[HSE06+D3] Ga8TeSe4S3 [P3m1]: calculated bandgap energy = 1.10 eV
[mBEEF] CrNi2Rh [F222], +2.4% biaxial strain in the (001) plane: calculated bandgap energy = 0.00 eV